crystal  space group  case  theory  remark  result
Ge replacing one Si atom at a depth of 0.6 Å in Ni-terminated δ-Ni2Si(100)  -  indexed with b < a < c  rev-vdW-DF2  this method missed its lab check on pure metals  solute segregation energy (zero at the corresponding site 3.5 Å deep, negative where this site is more stable) -0.55 eV
hexagonal aluminium nitride  P6_3mc  Si_Al at the (11-20) prismatic stacking fault, 1/2[1-101] translation, in the +1 charge state  PBEsol on r2SCAN geometries  not checked against measurements  segregation energy at the site closest to the fault plane (negative = bound) 0.085 eV; E_seg at the most stable site near the fault, negative for binding -0.166 eV
hexagonal indium mononitride  P6_3mc  In-site Y at an IDB* on the (10-10) plane, charge state 0  DFT (r2SCAN)  not checked against measurements  segregation energy at the site closest to the fault plane (negative = bound) -0.040 eV
Ga_Co defect 3.0 Å beneath the Co/Si-terminated (100) surface of CoSi  -  -  rev-vdW-DF2  this method missed its lab check on pure metals; metastable, as a structure with a displaced host atom lies lower  solute segregation energy (zero at the corresponding site 4.3 Å deep, negative where this site is more stable) -0.48 eV
cubic gallium(III) antimonide  F-43m  Ca_Ga at the (111) CTB, rotation twin, q = -1  DFT (r2SCAN)  not checked against measurements  dopant segregation energy at the site closest to the fault plane, taken from the side of the polar fault with the lower dopant energy, negative values meaning segregation is favored -0.065 eV; minimum segregation energy over sites near the planar fault, for the side of the polar fault on which the defect has the lower energy, negative if bound to the fault -0.085 eV
tetragonal moly disilicide  I4/mmm  scandium on the molybdenum sublattice at the (110) stacking fault, 1/4[1-11] translation across the fault plane  RPBE on r2SCAN geometries  not checked against measurements  segregation energy at the site closest to the fault plane (negative = bound) -0.423 eV
cubic wolfram  Im-3m  substitutional Ru on the W site at the maximum of the generalized stacking fault energy (GSFE) curve for 1/2[1-11] slip on the (110) plane  RPBE on r2SCAN geometries  not checked against measurements  segregation energy at the site closest to the fault plane (negative = bound) -0.715 eV
one tin atom incorporated on the platinum sublattice of PtSi at 1.0 Å below the silicon-terminated (011) face  -  cell edges b₀ < a₀ < c₀, Sn sits off the site in the optimized structure  rev-vdW-DF2  this method missed its lab check on pure metals; reference state: metastable, as a structure with a displaced host atom lies lower  solute segregation energy (zero at the corresponding site 4.0 Å deep, negative where this site is more stable) -2.70 eV